Simulation summary

r2SCAN+rVV10 run on alpha-cristobalite SiO2 (101) surface carrying 4.9 × 10¹⁴ single silanols/cm², gain peak (mostly the symmetric C-H stretch of CH3 bonded to C) in the infrared difference spectrum (after less before, reacting groups only, field normal to the surface, 20 cm-1 line width) of the step O-SiMe3* + AlMe2(OiPr) → O-AlMe(OiPr)* + SiMe4 (earlier: SiMe3(NMe2) binds at O-H and loses NMe2 as HNMe2), 1.6 nm² supercell (remark: not checked against measurements; the product may have lower forms) finished: ΔI_IR gained per cell (equal-height single line) = 7.2 km/mol